Simulation summary

Formula & Space group & Case & Functional & Remark & Result \\
\hline
CoI2 (cobaltous iodide) & C2/m & - & r²SCAN+rVV10//rev-vdW-DF2 & open d shells are described poorly without a U; only collinear orders in a small cell were searched & net magnetic moment per formula unit 0.00 μB; largest atomic moment 2.39 μB \\
Sc–Co pair (neutral atoms, isolated) & - & lowest electronic state found, spin-unrestricted & scalar-relativistic r²SCAN & - & net number of unpaired spins (0.2 Å apart) 4; net number of unpaired spins (0.25 Å apart) 0.00; net number of unpaired spins (0.3 Å apart) 0.00; net number of unpaired spins (0.35 Å apart) 0.00; net number of unpaired spins (0.4 Å apart) 2; net number of unpaired spins (0.45 Å apart) 2 \\